* H2/Si(100)-p(2×2), clean surface with buckled dimers, molecularly adsorbed at 0.85 per nm²: r2SCAN+rVV10 smallest interatomic distance between non-bonded adsorbate H and surface Si atoms 3.06 Å, maximum change in H–H bond length upon adsorption 0.004 Å
* gas-phase dissociation RhCp(C2Me2) → RhCp + MeC≡CMe, C2Me2: 2-butyne: B2GP-PLYP-D3(BJ)//ωB97X-D3(BJ) (remark: not checked against measurements) bond cleavage energy at 0 K 2.98 eV
* perovskite SrTiO3 with 1 Sr vacancy and 1 O vacancy in 4 formula units, lowest arrangement found, stress-free, space group Cm, pseudocubic axes a ≤ b ≤ c: DFT-LDA (remark: not checked against measurements) a-axis lattice constant 3.771 Å, lattice parameter b 3.876 Å, cell length c 3.904 Å, V per formula unit 57.06 Å^3, average cation–anion–cation bond angle between linked octahedra 160.6 degrees, largest absolute difference between a cell angle and 90° 0.3 degrees
* V_O near the interface of orthorhombic Hf0.5Zr0.5O2 with its (100) face on amorphous SiO2, within a-SiO2, 3.3 Å beyond interface 2, first shell of 2 Si: HSE06 hybrid DFT (remark: one site in one model; this method missed its lab check) Et − EV (+2/0, o-Hf0.5Zr0.5O2) 1.49 eV, transition level below conduction band of orthorhombic Hf0.5Zr0.5O2 (+2/0) 4.07 eV, Et − Ev (+2/0), a-SiO2 2.02 eV, trap depth below the conduction band of amorphous SiO2, +2/0 transition 5.45 eV
* SnS-type SnSe monolayer, biaxial strain ε = +2%, relaxation started from a polar configuration: HSE06 on r2SCAN+rVV10 geometries (remark: not checked against measurements) in-plane 2D electric polarization 321 pC/m, Z_eff per metal atom over its polar displacement 4.5 e
* bare β-Si3N4(0001), surface N atom (bonded to 2 Si, and to O of the adsorbate; 0.2 Å below the adsorbate-free surface's top heavy atom) beside reacted O3 (split into O (on Si) and O2 (on N and Si)), coverage 0.67 per nm²: HSE06 ΔSCF on r2SCAN+rVV10 geometries (remark: its lab check passed, but had no case like this; the surface is metastable, as it has a lower form; other products may be lower; less sure, as electrons probably drifted into a level that the hole pulls down) N 1s XPS peak position on a binding-energy scale zeroed at the adsorbate-free surface's vacuum level and calibrated with one measured line 405.38 eV, XPS chemical shift of N 1s from the substrate component 2.72 eV
* gaseous TaCl4(NSi2H6)⁺, doublet, cation of: tetrachloro(disilylamido)tantalum: ωB97X-D3(BJ) zero-point energy 1.695 eV
* the reaction SiHCl3* → SiCl3* + H* on Co/Si-terminated CoSi(100): optB88-vdW//rev-vdW-DF2 (remark: the same calculation in rev-vdW-DF2 missed its lab check; a pose with a barely broken bond is lower; it probably has a faster way to split; an earlier saddle may be higher; further bonds break past the saddle) activation energy (Ea) relative to the adsorbed reactant state 0.15 eV
* NH3-induced Si–F bond rupture in SiF3-F in aqueous media, 3 additional explicit H₂O, etchant at 1 mol L⁻¹, associative reaction path: r2SCAN-D4/SMD//B3LYP-D4 (remark: this method missed its lab check; no saddle was found, so a constrained structure stands in for it; in ωB97M-V/SMD it lies below a neighboring minimum, so is no barrier from that side) first transition-state Gibbs energy referenced to infinitely separated reactants (silicon–oxygen bond formation and 2 hydrogen transfers, 25 °C) 29.1 kJ mol⁻¹
* 3C-SiC crystal (F-43m) with 1.5×10²¹ phosphorus atoms per cubic centimeter incorporated on 3.12% of its carbon sites, neutral impurities periodically arranged on sites of -43m symmetry, cell dimensions from r2SCAN for the undoped crystal: r2SCAN meta-GGA (remark: not checked against measurements) average P nearest-neighbor distance 2.140 Å, shift of P away from its nominal lattice site 0.00 Å, average bond length of the replaced host atom before doping 1.887 Å
* niobium iridium silicide NbIrSi in Pnma, no. 62, r2SCAN cell and atomic positions, with c > a > b: HSE06 + Boltzmann transport with a constant relaxation time (remark: the same calculation in r2SCAN missed its lab check on Hall coefficients for a constant mean free path; a component's sign depends on the scattering that is assumed) weak-field ordinary Hall coefficient at 295 K with the magnetic field along the a axis -5.12 ×10⁻¹⁰ m³/C, low-field ordinary Hall constant at 295 K for a field applied along the b direction (positive if hole-like) -1.93 ×10⁻¹⁰ m³/C, normal Hall coefficient at 295 K in a weak magnetic field parallel to c (negative for n-type conduction) -17.5 ×10⁻¹⁰ m³/C, directional mean of the ordinary Hall coefficient for ωcτ ≪ 1 at 295 K (RH < 0 for electrons) -8.18 ×10⁻¹⁰ m³/C
* bare (-111) surface of monoclinic HfO2, N atom (bonded to 2 C and Si, and to Hf of the surface; one of 2 alike) of intact adsorbed SiMe2(NMe2)2, adsorbed at an areal density of 0.76/nm²: r2SCAN on r2SCAN+rVV10 geometries (remark: at best metastable, as a reacted form is lower) ground-state QTAIM charge of N -1.48 e, Bader charge on core-ionised N, counting the hole's positive charge -1.31 e, Bader electrons gained by the adsorbate upon core-hole creation (overestimates the charge transfer) 0.15, spread of the N 1s initial-state shifts across like atoms (highest minus lowest) 0.05 eV
* non-crystalline InGaZnO4 carrying 6.9 OH per nm² of surface, O atom (bonded to Mo; accepting an H bond from O) of intact adsorbed MoO2Cl2, adsorbed at an areal density of 0.86/nm²: HSE06 ΔSCF on r2SCAN+rVV10 geometries (remark: not checked against measurements; one small patch, and a learned potential made the glass; the surface is metastable, as it has a lower form; partly dissociated, with a bond stretched by over 18%; at best metastable, as a reacted form is lower; a bond of the surface opens) ΔEB(O 1s) relative to Mo-bonded O in MoO2Cl2 gas -2.66 eV
* amorphous SiO2 with 4.1 OH per nm², HfCl4 adsorbed on a full inhibitor layer of CF3COOH (bound by CF3COOH + OH* → C2O2F3* + H2O; 3.4 per nm²), less one molecule per cell,, 1.45 nm² cell: rev-vdW-DF2//r2SCAN+rVV10 (remark: not checked against measurements; one patch of a glass that a learned potential made; the slab has a lower form) molecular adsorption energy (negative if bound) -0.62 eV
* reaction Ni(dmap)2* + H* → Ni(dmap)* + Hdmap* on Al/Ni-terminated NiAl(110), Hdmap: 1-dimethylamino-2-propanol, dmap: 1-dimethylamino-2-propoxide: harmonic transition-state theory on rev-vdW-DF2 (remark: this method missed its lab check on barriers; a lower path, on which other bonds change too, may exist; only an estimate, as no saddle converged) common logarithm of the rate constant of the forward reaction in s⁻¹ per site, at 200 °C and unit coverages 9.6, common logarithm of the rate constant of the forward reaction in s⁻¹ per site, at 300 °C and unit coverages 10.4, common logarithm of the rate constant of the forward reaction in s⁻¹ per site, at 400 °C and unit coverages 10.9, log10 of the backward rate constant in site⁻¹ s⁻¹ at 300 °C and unit coverages 4.8
* bond cleavage in isolated ZrF2(NH2)⁻ giving ZrF2 + NH2⁻: ωB97M-V//ωB97X-D3(BJ) (remark: not checked against measurements; a ground state's spin is unsure) dissociation energy D_0 4.56 eV
* a shorted capacitor of polar (Pca21) Hf0.5Zr0.5O2 (001) between Mo(110) electrodes, 8 cation planes thick, ordered alloy, bcc Mo strained to fit the film, abrupt single-domain model, polarization counted from cubic fluorite, with Al in place of all the outermost cations and 1/2 O removed for each outermost cation at its top interface, polarized toward the top interface: HSE06 band edges on the r2SCAN+rVV10 line-up (remark: this method missed its lab check) n-type SBH (polarization away from the interface) 1.97 eV, electron injection barrier at the electrode to which the polarization points 1.37 eV, hole injection barrier at the electrode from which the polarization points away 3.77 eV, hole injection barrier at the electrode to which the polarization points 4.38 eV
* isolated neutral H–Cr atom pair, lowest electronic state found, relative to the separated-atom limit: scalar-relativistic LDA (remark: not checked against measurements) E_int at R = 1.2 Å -0.800 eV, E_int at R = 1.3 Å -1.731 eV
* the gas-phase reaction In(MeCp)3 → In(MeCp)2 + MeCp: a collision-limit estimate on ωB97M(2)//PBE0-D3(BJ) (remark: not checked against measurements; a species has a lower, rearranged form) upper-bound log10 k(p→∞) at 200 °C, with k in s⁻¹ -2.2, upper-bound log10 k(p→∞) at 300 °C, with k in s⁻¹ 2.0, upper-bound log10 k(p→∞) at 400 °C, with k in s⁻¹ 4.9
* MoSi2(10-11) surface reaction CH2C(CH)CH* → CHC(CH)CH* + H* (hexagonal crystal structure, Si-terminated slab): rev-vdW-DF2 (remark: this method missed its lab check; a much lower path may exist) activation energy (Ea) relative to the adsorbed reactant state 1.00 eV
* scission of surface-bound CCH2OH into surface-bound CH2C and OH on Co(0001): RPBE//rev-vdW-DF2 activation energy (Ea) relative to the adsorbed reactant state 0.91 eV
* gas-phase reaction YCl3(thf) → YCl3 + THF, thf: tetrahydrofuran: CCSD(T)//PBE0-D3(BJ) (remark: not checked against measurements) bond dissociation enthalpy at 298 K 156.7 kJ mol⁻¹
* hydroxylated rutile SnO2(110), with 4.7 terminal OH and 4.7 bridging OH per nm², after adsorbing 0.8 HF per nm², 1.29 nm² cell: HSE06//r2SCAN+rVV10 (remark: sensitive to the slab's thickness) ΔE_vac vs. the unmodified surface (referenced to the potential deep in the slab) 0.10 eV
* single Ru adatom on Mo(110) with Pb in a quarter of its top layer: GGA-PBEsol (remark: not checked against measurements; the adatom is metastable, as it's lower once it enters or rearranges the surface; the added element's arrangement is assumed) minimum activation energy for surface diffusion by hopping 1.339 eV, exchange diffusion barrier with a surface atom 0.582 eV
* amorphous gallium zinc oxide with an atomic Ga:Zn ratio of 5:1, O atom (bonded to 3 Ga and 1 Zn; 3.31 Å from the defect) at an O vacancy holding one H (charge -1; as H on metal; the missing O was bonded to 2 Ga and 1 Zn; nearest metals Ga at 1.2 Å, Ga at 1.8 Å, Zn at 2.5 Å, Ga at 3.3 Å and Ga at 3.3 Å): HSE06 on r2SCAN geometries (remark: such values missed their lab check; a learned potential made the glass; metals trap two of the electrons, and in HSE06 such forms are almost never as stable as charge +1) ¹⁷O quadrupole coupling C_Q (eQV_zz/h) 2.93 MHz
* aqueous cleavage of the Si-O bond of Si(OSi(OH)3)(OH)2-OSi(OH)3 (a cluster model of SiO2) by HF2⁻, 3 additional explicit H₂O, etchant at 1 mol L⁻¹, associative reaction path: r2SCAN-D4/SMD//B3LYP-D4 (remark: this method missed its lab check) ΔG of the reactant complex vs. separated reactants (25 °C) -24.4 kJ mol⁻¹, ΔG_TS1 referenced to the separate reactants (Si–F bond making and H transfer, T = 25 °C) 17.4 kJ mol⁻¹, free energy of intermediate 1 (adduct) at 25 °C with respect to the separated reactants 5.3 kJ mol⁻¹, ΔG(IM2) relative to isolated reactants (adduct, T = 25 °C) 11.3 kJ mol⁻¹, ΔG(TS3, Si–O cleavage) vs. separated reactants at 25 °C 17.6 kJ mol⁻¹, Gibbs free energy of the product complex relative to the separated reactants at 25 °C -24.2 kJ mol⁻¹
* antipolar o-ZrO2 (100) film (Pbca, freestanding, 6 cation layers thick), indexed with a = 10.1 Å, b = 5.3 Å, c = 5.1 Å, coverage of 2 HF per 27 Å² on each surface: r2SCAN+rVV10 (remark: not checked against measurements) diagonal component of the surface stress tensor along the 5.08 Å cell edge (tension positive) -0.90 N/m, tension-positive surface stress at right angles to the cell's 5.08 Å side -0.55 N/m, absolute in-plane shear surface stress parallel to the 5.08 Å cell edge 0.00 N/m
* Lu-substituted wurtzite AlN (16.7% cation-site substitution), (0001) epitaxial film, biaxial strain of +3%, alloy modelled by one Al40Lu8N48 SQS, spatially uniform P reversal passing through hexagonal BN-like layers: HSE06 on r2SCAN+rVV10 geometries calculated electronic band gap (at the transition state) 3.42 eV
* germanium-doped monoclinic Hf0.5Zr0.5O2, S.G. P21/c, 6.25% cation-site doping, 3.12% of O sites vacant and uncompensated, σ = 0, single SQS configuration, Hf15Zr15Ge2O62: HSE06 on r2SCAN+rVV10 geometries (remark: not checked against measurements) energy of the highest filled state with respect to the polar Pca2_1 phase's, with the anions as the alignment reference 0.23 eV, ΔE_CBM vs polar Pca21 phase (anion alignment) -0.17 eV
* bare Ru(0001) slab, HfCl4 adsorbed on a full inhibitor layer of diethyl sulfide (bound by Et2S → C2H5S* + C2H5*; 2.5 per nm²), A = 1.57 nm², P = 10 Pa: transition-state theory on optB88-vdW//r2SCAN+rVV10 (remark: not checked against measurements; the inhibitors move aside, over an unknown barrier; with estimated vibrations) log₁₀ of the equilibrium fractional surface coverage of the undissociated molecule at 250 °C, reactions excluded 0.0
* amorphous indium gallium zinc oxide with an atomic ratio of In:Ga:Zn = 2:1:2, Ga atom (with a share of the trapped electrons; neighbours O at 1.87, 1.92 and 2.12 Å; nearest metal In at 2.72 Å; 1.56 Å from the defect) at an O vacancy holding one H (charge -1; as H on metal; the missing O was bonded to 3 In and 1 Ga; nearest metals Ga at 1.6 Å, In at 2.2 Å, In at 2.4 Å, In at 2.5 Å and Ga at 3.4 Å): HSE06 on r2SCAN geometries (remark: such values missed their lab check; a learned potential made the glass; it may ionize in a larger cell; metals trap two of the electrons, and in HSE06 such forms are almost never as stable as charge +1; includes a lasting rearrangement of the glass) ⁷¹Ga QCC (C_Q) 29.7 MHz, ηQ 0.83
* reaction of adsorbed Mo(NH3)(OH) to form adsorbed Mo(H2O)(NH2) at the molybdenum/nitrogen-terminated (001) face of beta-phase Mo2N: rev-vdW-DF2 (remark: this method puts whole depositions too far uphill) ΔE_rxn (species adsorbed separately) 0.35 eV